We ran WC on Al2SeSTe in Cc (remark: doubtful) and found that its directionally averaged hole effective mass (harmonic mean) is 1.757 m_0.

We ran rev-vdW-DF2 on Ga substituting for Cd (site 2 of 5) in Cd5ZnS3Te3 in Cm (1 in 15) (remark: doubtful: it includes the strain energy of another functional's geometry) and found that its substitutional energy is 0.76 eV.

When Cu9ZnGa2 in P4/mmm is calculated with HSE12s, the density of states within about 0.4 eV of the Fermi energy is 0.207 states/eV per atom.

We ran PBEsol on the (010) surface of Sc3Ir2Co in Cmmm (20.1 Å film) and found that its density of states within about 0.2 eV of the Fermi energy is 0.569 states/eV per atom, its spin polarisation of the electronic states near the Fermi level is -0.58 % and its highest spin magnetic moment among all atomic sites is 0.424 Bohr magnetons.

We ran r2SCAN on the $\mathrm{v_{Al}}^{0}$ defect in AlPt$_{2}$TiSr in I$\bar{4}$m2, No. 119 (25 atoms/cell) and found that its density of states within about 0.4 eV of the Fermi energy is 0.836 states/eV per atom.

We ran DD-RSH-CAM on a neutral Cd vacancy (site 1 of 2) in Cd3ZnS4 in Amm2 (32-atom cell) (remark: doubtful: the run may have ended in a false, metastable or unconverged electronic or spin state) and found that its computed maximum gap around the Fermi energy is 1.753 eV and its computed gap between the highest occupied and lowest unoccupied levels is 0.000 eV.

We ran optPBE-vdW on a neutral Mg vacancy (next to 12 Mg) in Mg14ZrNi in P-6m2 (32-atom cell, from the pure elements) (remark: doubtful: it includes the strain energy of another functional's geometry) and found that its energy of formation is 0.66 eV.

When the $\mathrm{Si_{Ge}}$ defect in Cu2Sb-type AlMnGe (1/8 substitution) is calculated with PBEsol, the density of states within about 0.4 eV of the Fermi energy is 0.567 states/eV per atom, the spin polarisation of the electronic states near the Fermi level is -37.93 %, the total spin magnetic moment of the cell is 14.29 Bohr magnetons and the highest spin magnetic moment among all atomic sites is 1.816 Bohr magnetons.

We ran vdW-DF2 on the (0 1 0) Na$_{3}$Sr$_{2}$CaSb$_{2}$Bi surface in Amm2, No. 38 (13.9 Å thin film) and found that its ionisation energy is 3.12 eV.

We ran PBEsol on Ge$_{3}$Si$_{2}$C in I$\bar{4}$m2, No. 119 and found that its θ$_{D}$^el is 478.8 K.

When Si substituting for Bi in Na2InBiI6 in R3 (1 in 4) is calculated with LDA (remark: doubtful: it includes the strain energy of another functional's geometry), the substitutional energy is 1.01 eV.

When the $\mathrm{Te_{I}}^{0}$ defect in HfTeHI in R3m, No. 160 (28-atom cell, chemical potentials of the pure elements) is calculated with LDA (remark: doubtful: it includes the strain energy of another functional's geometry), the energy of formation is 1.38 eV.

We ran TASK on a free-standing 2D crystal of RhTeBr in C2/m, No. 12 (2L) and found that its directionally averaged hole effective mass (harmonic mean) is 2.939 m_0.

We ran HSE06 on the $\mathrm{B_{i}}^{0}$ defect in Cu$_{4}$Pd in C2/m, No. 12 (30 atoms/cell) and found that its density of states within about 0.4 eV of the Fermi energy is 0.242 states/eV per atom.

When the $\mathrm{Ag_{Y}}^{0}$ defect in AgYSrSTe$_{2}$ in Cmcm, No. 63 (36-atom cell, chemical potentials of the pure elements) is calculated with r2SCAN+D3(BJ)-ATM, the energy of formation is 5.73 eV.

We ran r2SCAN on SnGe$_{2}$Si$_{4}$C$_{3}$ in Cm, No. 8 and found that its average Sn nearest-neighbor distance is 2.251 angstrom and its average Ge nearest-neighbor distance is 2.215 angstrom.

We ran PBEsol on the (100) surface of La2Ru2Al in Immm (8.0 Å film) and found that its density of states within about 0.2 eV of the Fermi energy is 0.619 states/eV per atom.

We ran LDA on Ga$_{3}$Ta$_{2}$Hf$_{3}$ in P$\bar{3}$1m, No. 162 and found that its density of states within about 0.4 eV of the Fermi energy is 0.575 states/eV per atom.

We ran r2SCAN0 on Ag$_{2}$La$_{4}$As$_{4}$SO in Cm, No. 8 (remark: doubtful: it includes the strain energy of another functional's geometry) and found that its energy relative to the composition-weighted average of La$_{2}$AgAs$_{2}$O and La$_{2}$AgAs$_{2}$S in their C2/m forms is 45.72 meV per atom.

When the $\mathrm{v_{In}}^{0}$ defect (8-fold site) in In$_{4}$ScY$_{3}$ in P4/mmm, No. 123 (32-atom cell, chemical potentials of the pure elements) is calculated with MACE-MPA-0 (machine-learned potential), the energy of formation is 1.51 eV.

When a neutral S vacancy (next to 1 Hf and 2 V) in Hf3VS2Se6 in Cm (36-atom cell) is calculated with HSE06+D3(BJ), the total spin magnetic moment of the cell is 5 Bohr magnetons and the highest spin magnetic moment among all atomic sites is 2.028 Bohr magnetons.

When AlIn$_{7}$P$_{4}$As$_{4}$ in Cmm2, No. 35 is calculated with HSE06, the computed maximum gap around the Fermi energy is 1.114 eV and the computed gap between the highest occupied and lowest unoccupied levels is 1.114 eV.

When the $\mathrm{v_{Al}}^{0}$ defect (next to 6 Al, 3 Cu and 3 Nb) in Al$_{8}$Cu$_{2}$MoNb in P312, No. 149 (36 atoms/cell) is calculated with HSE06, the density of states within about 0.4 eV of the Fermi energy is 0.359 states/eV per atom.

When the (1 1 0) ZnCu$_{2}$Zr surface in Fm$\bar{3}$m, No. 225 (8.7 Å thin film) is calculated with PBEsol, the specific surface energy is 1.89 J m⁻².

When Al substituting for Ni in PdNiZn5 in P4/mmm (1 in 4) is calculated with PBEsol, the lattice parameter a is 4.109 angstrom, the c lattice constant is 5.923 angstrom, the average distance from the dopant site to its 8 nearest neighbors is 2.513 angstrom and the volumetric strain based on volume per atom is 2.219 %.

We ran PBEsol on the (0 0 1) Ni$_{5}$Pt$_{2}$Fe$_{2}$ surface in C2/m, No. 12 (6.2 Å thin film) and found that its specific surface energy is 1.89 J m⁻².

We ran PET-OMat-S (machine-learned potential) on the $\mathrm{v_{Sn}}^{0}$ defect (10-fold site) in Sn$_{4}$Ni$_{3}$ in R$\bar{3}$m, No. 166 (28-atom host supercell, Sn-rich regime) and found that its energy of formation is 1.33 eV.

We ran r2SCAN on the (100) surface of Hg3ZnSe4 in I-42m (6.0 Å film) and found that its average nearest-neighbor distance is 2.447 angstrom, its extent of the slab's atomic coordinates along the surface normal is 6.700 angstrom and its separation of the closest pair of atoms is 2.405 angstrom.

We ran r2SCAN on ScIr2Ga4 in R-3m and found that its formation energy per atom is -0.68 eV per atom.

We ran PBEsol on the $\mathrm{Ge_{Si}}$ defect in Y$_{6}$Si$_{2}$SbTe$_{3}$ in P$\bar{1}$, No. 2 (1/6 substitution) and found that its density of states within about 0.4 eV of the Fermi energy is 0.248 states/eV per atom.

We ran r2SCAN on the (11$\bar{2}$0) Nb$_{2}$TiZrN$_{4}$ surface in P3m1, No. 156 (7.5 Å thin film) and found that its specific surface energy is 2.63 J m⁻².

We ran PET-OMAD-S (machine-learned potential) on Cu$_{2}$Zr$_{6}$PN in C2/m, No. 12 and found that its compression modulus is 123 GPa.